{"compound": "reaction Ru(C6H6)* → Ru(cyclo[CCHCHCHCHCH])* + H* on Ru(10-11)", "method": "harmonic transition-state theory on RPBE//rev-vdW-DF2", "log10 of the forward rate coefficient in s⁻¹ at 200 °C": 7.2, "log10 of the forward rate coefficient in s⁻¹ at 300 °C": 8.3, "log10 of the forward rate coefficient in s⁻¹ at 400 °C": 9.1, "common logarithm of the rate constant of the back reaction in s⁻¹ per site, at 300 °C and unit coverages": 4.8}
{"compound": "α-cristobalite SiO2(101) slab with single (Q3) silanols at a coverage of 4.9 nm⁻²", "system": "Cl atom (in Cl5Si2; bonded to Si; one of 5 alike) of the adsorbed product of the step O-H* + Si2Cl6 → O-Si(SiCl3)Cl2* + HCl (SiCl3 = trichlorosilyl), adsorption density 0.61 nm⁻²", "method": "r2SCAN+rVV10", "remark": "the product may have lower forms", "Cl–Si bond length [Å]": 2.05, "vertical offset Δz from the highest non-H atom of the pre-adsorption surface [Å]": 2.3}
{"compound": "gas-phase dissociation YMe → Y + CH3", "method": "ωB97M-V//ωB97X-D3(BJ)", "remark": "not checked against measurements; an atom's spin-orbit lowering may be too small", "dissociation energy at 0 K [eV]": 2.83}
{"compound": "the gas-phase dissociative electron attachment e⁻ + SnH2(NCMe) → SnH(NCMe) + H⁻", "system": "NCMe: acetonitrile", "method": "ωB97M-V//ωB97X-D3(BJ)", "remark": "not checked against measurements", "0 K thermochemical threshold energy [eV]": 1.96}